Computed values

A surface Ru atom (bonded to O and 9 Ru, and to 2 C of the adsorbate; 1.0 Å below the adsorbate-free surface's top heavy atom) beside intact adsorbed benzaldehyde on Ru(0001)-p(2×2)-O (θ = 1/4, hcp sites) (at a coverage of 0.99/nm²) was studied in r²SCAN+rVV10 (remark: a bond of the surface opens), where its bond length Ru-O equals 2.11 Å, its shortest bond length Ru-Ru equals 2.61 Å, its longest bond length Ru-Ru equals 2.84 Å, its shortest bond length Ru-C (to the adsorbate) equals 2.35 Å and its longest bond length Ru-C (to the adsorbate) equals 2.43 Å.